- (101) surface of α-cristobalite SiO2 with 4.9 Q³ silanols per nm², reaction O-Si(OEt)3* + H2 → O-SiH(OEt)2* + EtOH (co-reactant's ligand exchange; following O-H* + Si(OEt)4 → O-Si(OEt)3* + EtOH; the grafted Si is bonded to one O of the surface), simulation cell of area 1.63 nm²: HSE06-D3(BJ)//r²SCAN+rVV10 calculated gap between the highest occupied and lowest unoccupied levels of the unreacted thin slab (surface states included) 7.08 eV, position of the slab's highest filled level on the vacuum scale prior to the reaction step -7.99 eV, energy of the slab's lowest unoccupied state relative to the vacuum level before reaction -0.90 eV, calculated E_gap (thin slab, incl. surface states, TS) 6.72 eV, calculated band gap of the thin slab after the reaction step (surface states included, any gas-phase product removed) 7.50 eV, energy of the slab's highest occupied state with respect to vacuum after reaction and desorption of any gaseous byproduct -8.26 eV